First-principles data

r²SCAN+rVV10 run on rhombohedral InSb2ScSe6 (R3m, no. 160) (remark: without LO-TO splitting) finished: highest phonon wavenumber at q = 0 (without LO–TO splitting) = 271 cm^-1
PET-MAD-S 1.6 (machine-learned potential) run on monoclinic Mg2Pb2SSeTe2 (Pm, no. 6) (remark: without LO-TO splitting) finished: highest phonon wavenumber at q = 0 (without LO–TO splitting) = 247 cm^-1
GFN1-xTB (tight binding) run on rhombohedral Ge2Sn3 (R3m, no. 160), +4.5% isotropic strain within the (0001) plane (remark: without LO-TO splitting) finished: highest phonon wavenumber at q = 0 (without LO–TO splitting) = 236 cm^-1
DFT-LDA run on BaSiF6 (R-3m), +2% uniaxial strain along [0001] (remark: without LO-TO splitting) finished: highest phonon wavenumber at q = 0 (without LO–TO splitting) = 725 cm^-1
DFT (PBEsol) run on orthorhombic AlMg4 (Immm, no. 71) (remark: without LO-TO splitting) finished: highest phonon wavenumber at q = 0 (without LO–TO splitting) = 246 cm^-1
DFT (PBEsol) run on rhombohedral Al2As4Ga3P (R3m, no. 160), uniaxial [11-20] strain of -1.6% (remark: without LO-TO splitting) finished: highest phonon wavenumber at q = 0 (without LO–TO splitting) = 380 cm^-1
r2SCAN meta-GGA run on tetragonal CaLa2NSi (P4/mmm, no. 123) (remark: without LO-TO splitting) finished: highest phonon wavenumber at q = 0 (without LO–TO splitting) = 347 cm^-1
r2SCAN meta-GGA run on rhombohedral Cl6SrTi (R-3m, no. 166) (remark: without LO-TO splitting) finished: highest phonon wavenumber at q = 0 (without LO–TO splitting) = 337 cm^-1
r2SCAN meta-GGA run on rhombohedral As2Ga5N3 (R3m, no. 160), at p = 2.5 GPa (remark: without LO-TO splitting) finished: highest phonon wavenumber at q = 0 (without LO–TO splitting) = 656 cm^-1
DFT (PBEsol) run on tetragonal CaNPt (P42/mmc, no. 131), +4.5% (110) biaxial strain, out-of-plane dimension fixed (remark: without LO-TO splitting) finished: highest phonon wavenumber at q = 0 (without LO–TO splitting) = 777 cm^-1
N12 run on tetragonal SbTe3 (P4/mmm, no. 123) (remark: without LO-TO splitting) finished: highest phonon wavenumber at q = 0 (without LO–TO splitting) = 144 cm^-1
r2SCAN meta-GGA run on tetragonal AlGa3La (I4mm, no. 107) (remark: without LO-TO splitting) finished: highest phonon wavenumber at q = 0 (without LO–TO splitting) = 326 cm^-1
HSEsol run on tetragonal HfIr (P4/mmm, no. 123) (remark: without LO-TO splitting) finished: highest phonon wavenumber at q = 0 (without LO–TO splitting) = 141 cm^-1
PET-MAD-S 1.6 (machine-learned potential) run on rhombohedral Al5AsSb4 (R3m, no. 160) (remark: without LO-TO splitting) finished: highest phonon wavenumber at q = 0 (without LO–TO splitting) = 355 cm^-1
HSE06 hybrid DFT run on rhombohedral Cl6INa (R-3, no. 148) (remark: without LO-TO splitting) finished: highest phonon wavenumber at q = 0 (without LO–TO splitting) = 298 cm^-1
r2SCAN meta-GGA run on rhombohedral CdPbSTe (R3m, no. 160) (remark: without LO-TO splitting) finished: highest phonon wavenumber at q = 0 (without LO–TO splitting) = 229 cm^-1